Computed values

amorphous-phase InGaZnO4, O atom (bonded to 1 In, 2 Ga and 1 Zn; to 1 In and 2 Ga without the defect; 3.45 Å from the defect) at an O vacancy (charge +2; the missing O was bonded to 2 In and 2 Zn; nearest metals Zn at 2.1 Å, In at 2.3 Å, In at 2.4 Å, Zn at 2.6 Å and Ga at 3.2 Å) | DFT (r2SCAN) (remark: such values missed their lab check; a learned potential made the glass) | quadrupole coupling C_Q of ¹⁷O: -3.10 MHz | field-gradient asymmetry η: 0.56